Computed values

Task: estimate the SevenNet-0 (machine-learned potential) result for tetragonal BaCaSn$_{2}$O$_{6}$ (space group P4/mmm, #123).
Answer: arithmetic mean of the Voigt and Reuss shear moduli 72.72 GPa, isotropic Young's modulus in the Voigt–Reuss–Hill (VRH) scheme 185.5 GPa, c$_{11}$ 251.4 GPa, c$_{12}$ 85.62 GPa, c$_{13}$ 76.85 GPa and c$_{33}$ 257.4 GPa

Task: estimate the Stillinger-Weber (force field) result for trigonal HgZnSe$_{2}$ (space group P3m1, #156).
Answer: arithmetic mean of the Voigt and Reuss shear moduli 22.48 GPa, isotropic Young's modulus in the Voigt–Reuss–Hill (VRH) scheme 59.83 GPa, c$_{11}$ 100.4 GPa, c$_{12}$ 47.18 GPa, c$_{13}$ 38.57 GPa and c$_{33}$ 84.34 GPa

Q: What does SevenNet-0 (machine-learned potential) give for orthorhombic PdPtNi$_{2}$ (space group Pmm2, #25)?
A: The arithmetic mean of the Voigt and Reuss shear moduli is 47.61 GPa, the isotropic Young's modulus in the Voigt–Reuss–Hill (VRH) scheme is 132.8 GPa, the Poisson's ratio (Voigt–Reuss–Hill average) is 0.395, the longitudinal wave speed c$_{L}$ in a polycrystal is 4.572 km/s, the transverse acoustic velocity v$_{T}$ in polycrystalline form is 1.904 km/s and the θ$_{D}$ from the mean sound velocity is 271.1 K.

Q: What does GFN1-xTB (tight binding) give for trigonal Ge$_{5}$Si$_{7}$ (space group P3m1, #156)?
A: The arithmetic mean of the Voigt and Reuss shear moduli is 39.43 GPa, the isotropic Young's modulus in the Voigt–Reuss–Hill (VRH) scheme is 101.2 GPa, the c$_{11}$ is 138.2 GPa, the c$_{12}$ is 52.61 GPa and the c$_{13}$ is 40.38 GPa.

Q: What does PET-OMat-S (machine-learned potential) give for orthorhombic Sn$_{2}$WReS$_{8}$ (space group Pmm2, #25)?
A: The arithmetic mean of the Voigt and Reuss shear moduli is 16.73 GPa, the isotropic Young's modulus in the Voigt–Reuss–Hill (VRH) scheme is 43.90 GPa, the Poisson's ratio (Voigt–Reuss–Hill average) is 0.312, the longitudinal wave speed c$_{L}$ in a polycrystal is 3.310 km/s, the transverse acoustic velocity v$_{T}$ in polycrystalline form is 1.730 km/s and the θ$_{D}$ from the mean sound velocity is 207.6 K.

Task: estimate the PET-MAD-S 1.6 (machine-learned potential) result for monoclinic Si$_{8}$CGe$_{7}$ (space group C2, #5).
Answer: arithmetic mean of the Voigt and Reuss shear moduli 58.65 GPa, isotropic Young's modulus in the Voigt–Reuss–Hill (VRH) scheme 144.2 GPa, Poisson's ratio (Voigt–Reuss–Hill average) 0.230, Vickers hardness H$_{V}$ from an empirical formula 8.856 GPa, longitudinal wave speed c$_{L}$ in a polycrystal 6.499 km/s and transverse acoustic velocity v$_{T}$ in polycrystalline form 3.850 km/s

Task: estimate the SevenNet-0 (machine-learned potential) result for monoclinic Mg$_{2}$Zn$_{3}$O$_{5}$ (space group Cm, #8).
Answer: arithmetic mean of the Voigt and Reuss shear moduli 41.65 GPa, isotropic Young's modulus in the Voigt–Reuss–Hill (VRH) scheme 112.2 GPa, Poisson's ratio (Voigt–Reuss–Hill average) 0.347, longitudinal wave speed c$_{L}$ in a polycrystal 6.388 km/s, transverse acoustic velocity v$_{T}$ in polycrystalline form 3.090 km/s and θ$_{D}$ from the mean sound velocity 447.2 K

Q: What does PET-OMAD-S (machine-learned potential) give for CsRbZrCl6 (space group F-43m)?
A: The arithmetic mean of the Voigt and Reuss shear moduli is 5.83 GPa, the isotropic Young's modulus in the Voigt–Reuss–Hill (VRH) scheme is 15.19 GPa, the c$_{11}$ is 18.68 GPa, the c$_{12}$ is 9.89 GPa and the c$_{44}$ is 7.05 GPa.